Calculated properties

rhombohedral Li₅Ge (space group R32) by MACE-MPA-0 (machine-learned potential) => formation energy -0.2 eV per atom
monoclinic Cu₄ZnSn (space group C2/m) by r²SCAN => formation energy 0.0 eV per atom
tetragonal Pt₈Ni (space group I4/mmm) by WC (remark: doubtful: it includes the strain energy of another functional's geometry) => formation energy 0.0 eV per atom
orthorhombic Sc₃Ti₃Rh₄In₆ (space group Amm2) by r²SCAN => formation energy -0.6 eV per atom
cubic Ba₂FePbO₆ (space group Fm3̄m) by vdW-DF-cx (remark: not the ground state; doubtful: it includes the strain energy of another functional's geometry) => formation energy -2.1 eV per atom
monoclinic PbSeS (space group P2/m) by RPA@r2SCAN => formation energy -0.4 eV per atom
hexagonal CrMnGe (space group P6₃/mmc) by GGA-PBEsol => formation energy 0.0 eV per atom
orthorhombic CdBe₄S₃Te₂ (space group Imm2) by r²SCAN => formation energy -0.7 eV per atom
tetragonal Y₃ZnGa₂ (space group I4/mmm), I4/mmm configuration, 67% heteroatomic pairs by MS-B86bl (remark: doubtful: it includes the strain energy of another functional's geometry) => formation energy -0.6 eV per atom
triclinic SrCaPb₄O₁₀ (space group P1) by HSE => formation energy -1.4 eV per atom
HfSnO4 (space group I-4m2) by RPA@r2SCAN => formation energy -2.8 eV per atom
HfIrAg (space group Cmcm) by SevenNet-0 (machine-learned potential) (remark: doubtful: it relaxed to a cell whose proportions differ from the given one's by over 8%) => formation energy -0.6 eV per atom
tetragonal Ni₂InBi (space group P4mm) by RPA@r2SCAN (remark: doubtful: it includes the strain energy of another functional's geometry) => formation energy 0.1 eV per atom
rhombohedral RbK₄CuAs₂ (space group R3̄m) by r²SCAN => formation energy -0.5 eV per atom
orthorhombic Y₂Zr₂BiSb (space group Cmcm) by GGA-PBEsol => formation energy -0.8 eV per atom
Hf3Al (space group Pm-3n) by r2SCAN+SOC => formation energy -0.2 eV per atom
cubic PdP₂ (space group Pa3̄) by PET-OMat-S (machine-learned potential) => formation energy -0.4 eV per atom
MgSc2O4 (space group Cmce) by mBEEF (remark: doubtful: it includes the strain energy of another functional's geometry) => formation energy -3.4 eV per atom
orthorhombic CdAlH₅ (space group Immm) by HSE => formation energy 0.1 eV per atom
trigonal Fr₂ZrH₆ (space group P3̄m1) by GGA-PBEsol => formation energy 0.0 eV per atom
Sr2Pd3CdBi4 (space group P-4m2) by LDA (remark: doubtful: it includes the strain energy of another functional's geometry) => formation energy -0.5 eV per atom
CoAu3 (space group Pm-3m) by r2SCAN+rVV10 (remark: not the ground state; doubtful: it includes the strain energy of another functional's geometry) => formation energy 0.1 eV per atom
TaRh4Al5 (space group P4/mmm) by PET-OMAD-S (machine-learned potential) => formation energy -0.9 eV per atom
tetragonal KZnBi (space group P4/nmm) by optB88-vdW => formation energy -0.3 eV per atom